compound	space group	system	theory	remark	result
CoSi	P213	randomly placed Ge atoms on Si sites, 12.0 per 100 lattice sites, or 24% of the Si sites	DFT-PBEsol	-	root-mean-square displacement of atoms from their ideal lattice positions 0.04 angstrom; largest principal strain against the perfect crystal at equal volume (in any cell, uncertain by up to 2 points) 0.1 %
Ni2Si	Pnma	randomly placed Ni vacancies, 12.0 per 100 lattice sites, or 18% of the Ni sites	DFT-PBEsol	-	root-mean-square displacement of atoms from their ideal lattice positions 0.18 angstrom; largest principal strain against the perfect crystal at equal volume (in any cell, uncertain by up to 2 points) 2.4 %
Ru2Al3	I4/mmm	randomly placed Al atoms on Ru sites, 3.0 per 100 lattice sites, or 8% of the Ru sites	DFT-PBEsol	-	root-mean-square displacement of atoms from their ideal lattice positions 0.08 angstrom; largest principal strain against the perfect crystal at equal volume (in any cell, uncertain by up to 2 points) 0.6 %
MoSi2 (molybdenum disilicide)	I4/mmm, #139	randomly distributed Mo vacancies, 5.8 per 100 lattice sites, or 17% of the Mo sites	DFT-PBEsol	-	root-mean-square displacement of atoms from their ideal lattice positions 0.10 angstrom; largest principal strain against the perfect crystal at equal volume (in any cell, uncertain by up to 2 points) 1.0 %
TiSi2 (titanium disilicide)	Fddd, #70	random distribution of Si on the Ti sublattice, 2.9 per 100 lattice sites, or 9% of the Ti sites	DFT-PBEsol	-	root-mean-square displacement of atoms from their ideal lattice positions 0.10 angstrom; largest principal strain against the perfect crystal at equal volume (in any cell, uncertain by up to 2 points) 0.9 %
NiSi2 (nickel disilicide)	Fm-3m, #225	randomly distributed Si vacancies, 2.9 per 100 lattice sites, or 4% of the Si sites	DFT-PBEsol	-	root-mean-square displacement of atoms from their ideal lattice positions 0.06 angstrom; largest principal strain against the perfect crystal at equal volume (in any cell, uncertain by up to 2 points) 0.4 %
Al3Zr (zirconium trialuminide)	I4/mmm, #139	random distribution of Zr on the Al sublattice, D023 structure, 5.8 per 100 lattice sites, or 8% of the Al sites	DFT-PBEsol	-	root-mean-square displacement of atoms from their ideal lattice positions 0.09 angstrom; largest principal strain against the perfect crystal at equal volume (in any cell, uncertain by up to 2 points) 1.1 %
Ti (titanium)	P63/mmc, #194	O atoms dispersed at random in the lattice interstices, 6.2 per 100 lattice sites	DFT-PBEsol	-	root-mean-square displacement of atoms from their ideal lattice positions 0.03 angstrom; largest principal strain against the perfect crystal at equal volume (in any cell, uncertain by up to 2 points) 0.2 %; average number of Ti neighbors per interstitial atom 6
ZrN	Fm-3m	randomly placed Al atoms on Zr sites, 12.0 per 100 lattice sites, or 24% of the Zr sites	DFT-PBEsol	-	root-mean-square displacement of atoms from their ideal lattice positions 0.11 angstrom; largest principal strain against the perfect crystal at equal volume (in any cell, uncertain by up to 2 points) 0.3 %
NiSi (nickel monosilicide)	Pnma, #62	random distribution of B on the Si sublattice, 3.1 per 100 lattice sites, or 6% of the Si sites	DFT-PBEsol	-	root-mean-square displacement of atoms from their ideal lattice positions 0.09 angstrom; largest principal strain against the perfect crystal at equal volume (in any cell, uncertain by up to 2 points) 2.1 %
CuAl2 (copper dialuminide)	I4/mcm, #140	atomic site-swapping disorder, long-range order parameter 0.51, where 1 is ordered and 0 random	DFT-PBEsol	the lattice partly rebuilt itself on relaxing; a cell changed shape, which a film might not allow	root-mean-square displacement of atoms from their ideal lattice positions 0.62 angstrom; largest principal strain against the perfect crystal at equal volume (in any cell, uncertain by up to 2 points) 3.6 %
HfN (hafnium nitride)	Fm-3m, #225	randomly distributed N vacancies, 5.8 per 100 lattice sites, or 12% of the N sites	DFT-PBEsol	-	root-mean-square displacement of atoms from their ideal lattice positions 0.03 angstrom; largest principal strain against the perfect crystal at equal volume (in any cell, uncertain by up to 2 points) 0.2 %
Al2Y	Fd-3m	randomly placed Y vacancies, 5.9 per 100 lattice sites, or 18% of the Y sites	DFT-PBEsol	-	root-mean-square displacement of atoms from their ideal lattice positions 0.09 angstrom; largest principal strain against the perfect crystal at equal volume (in any cell, uncertain by up to 2 points) 0.3 %
Ta (tantalum)	Im-3m, #229	random distribution of Si on the Ta sublattice, 12.0 per 100 lattice sites	DFT-PBEsol	-	root-mean-square displacement of atoms from their ideal lattice positions 0.15 angstrom; largest principal strain against the perfect crystal at equal volume (in any cell, uncertain by up to 2 points) 0.8 %
TaSi2 (tantalum disilicide)	P6222, #180	O atoms dispersed at random in the lattice interstices, 12.2 per 100 lattice sites	DFT-PBEsol	the interstitials may not be on their most stable site	root-mean-square displacement of atoms from their ideal lattice positions 0.24 angstrom; largest principal strain against the perfect crystal at equal volume (in any cell, uncertain by up to 2 points) 1.0 %; average number of Si neighbors per interstitial atom 2; average number of Ta neighbors per interstitial atom 1
Mo3Al	Pm-3n, #223	random distribution of Mo on the Al sublattice, 6.2 per 100 lattice sites, or 25% of the Al sites	DFT-PBEsol	-	root-mean-square displacement of atoms from their ideal lattice positions 0.02 angstrom; largest principal strain against the perfect crystal at equal volume (in any cell, uncertain by up to 2 points) 0.1 %
CoSi2 (cobalt disilicide)	Fm-3m, #225	H atoms dispersed at random in the lattice interstices, 5.8 per 100 lattice sites	DFT-PBEsol	-	root-mean-square displacement of atoms from their ideal lattice positions 0.07 angstrom; largest principal strain against the perfect crystal at equal volume (in any cell, uncertain by up to 2 points) 0.9 %; average number of Si neighbors per interstitial atom 4; average number of Co neighbors per interstitial atom 1
Ru (ruthenium)	P63/mmc, #194	O atoms dispersed at random in the lattice interstices, 3.1 per 100 lattice sites	DFT-PBEsol	-	root-mean-square displacement of atoms from their ideal lattice positions 0.11 angstrom; largest principal strain against the perfect crystal at equal volume (in any cell, uncertain by up to 2 points) 0.6 %; average number of Ru neighbors per interstitial atom 4
Cu (copper)	Fm-3m, #225	random distribution of Cl on the Cu sublattice, 2.9 per 100 lattice sites	DFT-PBEsol	-	root-mean-square displacement of atoms from their ideal lattice positions 0.09 angstrom; largest principal strain against the perfect crystal at equal volume (in any cell, uncertain by up to 2 points) 0.8 %
WSi2	I4/mmm	randomly placed interstitial N atoms, 5.8 per 100 lattice sites	DFT-PBEsol	-	root-mean-square displacement of atoms from their ideal lattice positions 0.13 angstrom; largest principal strain against the perfect crystal at equal volume (in any cell, uncertain by up to 2 points) 1.3 %; average number of Si neighbors per interstitial atom 2.3; average number of W neighbors per interstitial atom 1.9
NiAl (nickel monoaluminide)	Pm-3m, #221	randomly distributed Ni vacancies, 11.8 per 100 lattice sites, or 24% of the Ni sites	DFT-PBEsol	-	root-mean-square displacement of atoms from their ideal lattice positions 0.07 angstrom; largest principal strain against the perfect crystal at equal volume (in any cell, uncertain by up to 2 points) 0.2 %
W2N (ditungsten nitride)	I41/amd, #141	random distribution of C on the N sublattice, 3.1 per 100 lattice sites, or 9% of the N sites	DFT-PBEsol	-	root-mean-square displacement of atoms from their ideal lattice positions 0.03 angstrom; largest principal strain against the perfect crystal at equal volume (in any cell, uncertain by up to 2 points) 0.8 %
OsAl	Pm-3m, #221	randomly distributed Os vacancies, 6.1 per 100 lattice sites, or 12% of the Os sites	DFT-PBEsol	-	root-mean-square displacement of atoms from their ideal lattice positions 0.07 angstrom; largest principal strain against the perfect crystal at equal volume (in any cell, uncertain by up to 2 points) 0.2 %
Al6Re	Cmcm, #63	randomly distributed Re vacancies, 6.1 per 100 lattice sites, or 43% of the Re sites	DFT-PBEsol	the perfect host distorts too	root-mean-square displacement of atoms from their ideal lattice positions 0.21 angstrom; largest principal strain against the perfect crystal at equal volume (in any cell, uncertain by up to 2 points) 2.0 %